{"formula": "Sr2Pd4P3Sb", "sg": "P-4m2, No. 115", "xc": "DFT-r2SCAN", "density of states within about 0.4 eV of the Fermi level [states/eV per atom]": 0.466}
{"formula": "lutetium oxyselenide (Lu2O2Se)", "sg": "P-3m1, No. 164", "xc": "DFT-HSE06", "computed smallest direct gap [eV]": 3.151}
{"formula": "Cs3AlGa2Bi3H3", "sg": "R3, No. 146", "xc": "SCAN", "remark": "doubtful: it includes the strain energy of another functional's geometry", "energy of mixing from CsGaBiH and CsAlBiH in the P3m1 structure [meV/atom]": 2.216}
{"formula": "Ti3B2", "sg": "P4/mbm", "case": "neutral B vacancy, 30-atom cell, B-rich", "xc": "AM05", "remark": "doubtful: it includes the strain energy of another functional's geometry", "formation energy [eV]": 2.90}
{"formula": "Zr5Te4", "sg": "I4/m", "case": "(101) surface, 7.2 Å film", "xc": "DFT-HSE06", "computed band gap [eV]": 0.00}
{"formula": "anticotunnite lithium oxide", "case": "P on the O site (P_O), 25% P-doped", "xc": "v2-sregTM", "computed gap between filled and empty levels [eV]": 0.000}
{"formula": "LiMnF4", "sg": "P21/c, No. 14", "case": "(010) face, 7.0 Å slab", "xc": "DFT-PBEsol", "ionization potential [eV]": 6.85}
{"formula": "Fe5Sb2As2", "sg": "Imm2, No. 44", "xc": "PET-OMat-S (machine-learned potential)", "formation energy [eV/atom]": 0.03}